DFT results

We ran r2SCAN meta-GGA on PtRhTi in P6_3/mmc and found that its average interband ε₂ between 800 and 2500 nm is 30. We ran r2SCAN+rVV10 on CaSnAs in P4/nmm and found that its mean atomic volume is 26.7 A^3/atom. When Co5V in Cmmm is calculated with r2SCAN meta-GGA, the C44 is 162 GPa, the C55 is 164 GPa and the C66 is 163 GPa. We ran r2SCAN+U on iron oxyfluoride (FeOF) in I4_1/a and found that its mean atomic volume is 11.1 A^3/atom. When Cl6In2NpRb in R3 is calculated with r2SCAN+U, the Np spin moment magnitude (with SOC) is 3.56 μ_B and the net spin moment μS from a spin-orbit calculation is 3.88 μB per formula unit. When NbRhTa2 in P4_2/mmc is calculated with r2SCAN meta-GGA, the perceptual lightness L* is 85, the a* (CIELAB colour) is -1, the CIELAB yellow-blue coordinate b* is -1 and the CIELAB chroma C* is 1. We ran r2SCAN meta-GGA on MnNbRu2 in P4/mmm and found that its absolute value of eQV_zz/h at the manganese nucleus is 8.06 MHz, its frequency of the uppermost Mn NQR line is 2.41 MHz, its Vzz(Ru) is -5.32 ×10²¹ V/m², its EFG asymmetry parameter η at the Ru site is 0.08, its absolute value of eQV_zz/h at the ruthenium nucleus is 59.2 MHz and its frequency of the uppermost Ru NQR line is 17.7 MHz. When Sc2BiP in P63/mmc is calculated with r2SCAN meta-GGA, the minimum scandium–phosphorus bond distance d_min is 2.68 Å and the minimum scandium–bismuth bond distance d_min is 3.00 Å. We ran r2SCAN meta-GGA on Ga2InRh in Cmcm and found that its plasma frequency ωp is 4.52 eV, its square root of the mean-square Fermi velocity is 6.84 ×10⁵ m/s, its electrical resistivity times electron MFP is 17.5 ×10⁻¹⁶ Ω m², its minimum plasma frequency is 3.60 eV, its max. plasma freq. is 4.97 eV and its best-axis ρλ is 15.0 ×10⁻¹⁶ Ω m². We ran r2SCAN meta-GGA on Pt9InSn2 in P4/mmm and found that its number of electrons in occupied 5s states per Sn atom is 1.4, its band center ε_5s − EF of occupied Sn states is -8.02 eV, its number of electrons in occupied 5p states per Sn atom is 2.5 and its band center ε_5p − EF of occupied Sn states is -5.31 eV. We ran r2SCAN meta-GGA on Co8MgSc3 in R3m and found that its density of states at the Fermi energy is 1.07 per eV per atom. We ran r2SCAN+rVV10 on C4H6O6 in P21 and found that its C11 is 51.7 GPa, its C12 is 14.0 GPa, its C13 is 25.6 GPa, its C22 is 24.7 GPa, its C23 is 7.1 GPa and its C33 is 100 GPa. We ran r2SCAN meta-GGA on Zr6CoIn2 in P-62m and found that its net magnetic moment μ is 0.18 Bohr magnetons per atom. When As2GeSc6Te3 in C2/m is calculated with r2SCAN meta-GGA, the scandium 3d density of states at the Fermi energy per eV per scandium atom is 0.68, the germanium 4s density of states at the Fermi energy per eV per germanium atom is 0.003, the germanium 4p density of states at the Fermi energy per eV per germanium atom is 0.075, the arsenic 4s density of states at the Fermi energy per eV per arsenic atom is 0.003, the arsenic 4p density of states at the Fermi energy per eV per arsenic atom is 0.046 and the tellurium 5s density of states at the Fermi energy per eV per tellurium atom is 0.002. When CoUS3 in Pnma is calculated with r2SCAN meta-GGA, the band center ε_3p − EF of occupied S states is -3.73 eV. We ran r2SCAN meta-GGA on InLa2Ru2 in C2/c and found that its B0 is 74 GPa. When As2LaO8Y in I-4 is calculated with r2SCAN meta-GGA, the number of electrons in occupied 5d states per La atom is 1.1, the centre of gravity of the occupied La 5d states with respect to the top of the valence band is -2.93 eV, the number of electrons in occupied 4f states per La atom is 0.2, the centre of gravity of the occupied La 4f states with respect to the top of the valence band is -1.82 eV, the number of electrons in occupied 4d states per Y atom is 1.1 and the centre of gravity of the occupied Y 4d states with respect to the top of the valence band is -2.92 eV. When BaPd2In in R-3m is calculated with r2SCAN meta-GGA, the shear elastic modulus is 20.7 GPa, the Young's modulus of elasticity is 55.0 GPa, the Poisson's ratio is 0.33, the ρ_calc is 7.43 g cm⁻³, the bulk modulus B is 50.4 GPa and the A^U is 0.78. We ran r2SCAN meta-GGA on CuHf4N2 in Cmcm and found that its real part of the dielectric function at 633 nm is 3.5 and its ε2 at 633 nm is 16. When H4Np2S in R-3m is calculated with r2SCAN meta-GGA, the number of electrons in occupied 6d states per Np atom is 2.1, the centre of gravity of the occupied Np 6d states with respect to the top of the valence band is -4.21 eV, the number of electrons in occupied 5f states per Np atom is 4.2, the centre of gravity of the occupied Np 5f states with respect to the top of the valence band is -0.54 eV, the number of electrons in occupied 1s states per H atom is 1.0 and the centre of gravity of the occupied H 1s states with respect to the top of the valence band is -4.06 eV. When PdPt4Sr in P-6m2 is calculated with r2SCAN meta-GGA, the mean atomic volume is 18.6 A^3/atom. We ran r2SCAN meta-GGA on AlLaPd2 in P6_3/mmc and found that its mean atomic volume is 20.8 A^3/atom. When Li2MgPb in Fm-3m is calculated with r2SCAN meta-GGA, the E_f is -0.31 eV/atom. We ran r2SCAN meta-GGA on Ga2Pt2ScY in P-3m1 and found that its σ_abs/V for a small spherical nanoparticle in water at λ = 400–700 nm is 18 μm²/μm³ and its σ_abs/V for a small spherical nanoparticle in water at λ = 700–1350 nm is 8.3 μm²/μm³. We ran r2SCAN meta-GGA on Ba2IrO3 in Immm and found that its perceptual lightness L* is 63, its a* (CIELAB colour) is 12, its CIELAB yellow-blue coordinate b* is 25 and its CIELAB chroma C* is 28. We ran r2SCAN+U on CrO6SnY in Cc and found that its average QTAIM charge of Y is 2.33 e, its average QTAIM charge of Cr is 2.22 e, its average QTAIM charge of Sn is 2.57 e and its average QTAIM charge of O is -1.19 e. We ran r2SCAN+rVV10 on PtS3Te4Y8 in R-3m and found that its number of electrons in occupied 5p states per Te atom is 4.6, its band center ε_5p − EF of occupied Te states is -4.05 eV, its number of electrons in occupied 3p states per S atom is 4.6 and its band center ε_3p − EF of occupied S states is -5.37 eV. We ran r2SCAN meta-GGA on AlCuPdPt in F-43m and found that its mean Pd Bader volume is 17.3 Å³, its mean Pt Bader volume is 21.5 Å³, its mean Cu Bader volume is 10.4 Å³ and its mean Al Bader volume is 5.4 Å³. We ran r2SCAN shifted to the HSE06 gap on AmBa2O6Pb in P-1 and found that its refractive index n (λ → ∞) is 2.39, its ε∞ is 5.73, its refractive index at a wavelength of 589 nm is 3.12, its birefringence in the long-wavelength limit is 0.509, its Δn at 589 nm is 1.826 and its direct optical absorption onset E_onset at 1 μm⁻¹ is 2.23 eV. We ran r2SCAN meta-GGA on Ca3P3Rh2 in Cmcm and found that its plasma frequency ωp is 2.15 eV, its square root of the mean-square Fermi velocity is 3.05 ×10⁵ m/s, its electrical resistivity times electron MFP is 35.6 ×10⁻¹⁶ Ω m², its minimum plasma frequency is 1.25 eV, its max. plasma freq. is 2.88 eV and its best-axis ρλ is 22.4 ×10⁻¹⁶ Ω m². We ran r2SCAN meta-GGA on H14NaO24P8Sc3 in P-1 and found that its Vzz(Na) is -0.53 ×10²¹ V/m², its EFG asymmetry parameter η at the Na site is 0.22, its absolute value of eQV_zz/h at the sodium nucleus is 1.33 MHz and its frequency of the uppermost Na NQR line is 0.673 MHz. When Mg7Si8O22(O2) in C2/m is calculated with r2SCAN meta-GGA, the electron density-of-states effective mass is 10 m_e, the Nc at 300 K is 7.9e+20 per cm³, the energy difference between the first and second conduction bands is 0.82 eV, the hole DOS effective mass is 24 m_e, the NV (300 K) is 3e+21 per cm³ and the ΔE(VB1–VB2) is 0.70 eV.